Calculated properties

r2SCAN+rVV10 with HSE06 band edges run on NdGa2(10-12)/AcBr3(10-11) (remark: this method failed a lab check: a barrier's change between two metals on one substrate; 4f levels left out) finished: n-type barrier height = 1.10 eV, p-type barrier height = 3.83 eV
r2SCAN+rVV10 with HSE06 band edges run on Hf3AlN(001)/RbSmSe2(0001) (remark: this method failed a lab check: a barrier's change between two metals on one substrate; 4f levels left out) finished: n-type barrier height = 2.46 eV, p-type barrier height = 0.0478 eV
r2SCAN+rVV10 with HSE06 band edges run on Au(111)/orthorhombic BiVO4(001) (remark: this method failed a lab check: a barrier's change between two metals on one substrate) finished: n-type barrier height = 0.682 eV, p-type barrier height = 2.87 eV
r2SCAN with HSE06 band edges run on Ge(111) covered by PtGe2 finished: n-type barrier height = 0.713 eV, p-type barrier height = -0.0608 eV
r2SCAN+rVV10 with HSE06 band edges run on TiN(001) on HfO2(111) (baddeleyite structure) finished: n-type barrier height = 1.00 eV; vs experiment: TiN on HfO2: Schottky barrier for electrons = 2.6 eV (polycrystalline ALD film)
r2SCAN+rVV10 with HSE06 band edges run on RuB2(001)/BaGeO3(001) (remark: this method failed a lab check: a barrier's change between two metals on one substrate) finished: n-type barrier height = 0.265 eV, p-type barrier height = 5.24 eV
r2SCAN+rVV10 with HSE06 band edges run on Rh(111) on baddeleyite-type ZrO2(−111) finished: n-type barrier height = 2.02 eV
r2SCAN+rVV10 with HSE06 band edges run on ZrAl3(001)/NaHoS2(10-14) (remark: this method failed a lab check: a barrier's change between two metals on one substrate; 4f levels left out) finished: n-type barrier height = 0.998 eV, p-type barrier height = 2.11 eV